{"compound": "AlZn3Y4", "space_group": "Pmmm, orthorhombic", "system": "Vac_Y[0] defect (next to 2 Al and 6 Zn), 32-atom supercell, referenced to the pure elements", "method": "PBEsol", "remark": "doubtful: the cell, or its vacuum, may be too small for this result", "defect formation energy [eV]": 1.8}
{"compound": "Al4CuIrRu2", "space_group": "P4/mmm, tetragonal", "system": "Vac_Ir[0] defect, 32-atom supercell, referenced to the pure elements", "method": "r2SCAN+rVV10", "defect formation energy [eV]": 2.2}
{"compound": "RbIn4", "space_group": "I4/mmm", "system": "neutral In-on-Rb antisite, 25-atom cell, In-rich", "method": "GAM", "remark": "doubtful: it includes the strain energy of another functional's geometry", "defect formation energy [eV]": 1.5}
{"compound": "barium bismuth oxyborate (BaBiBO4)", "space_group": "C2/m, monoclinic", "system": "Vac_Bi[0] defect, 42-atom supercell, referenced to the pure elements", "method": "PBEsol", "defect formation energy [eV]": 5.0}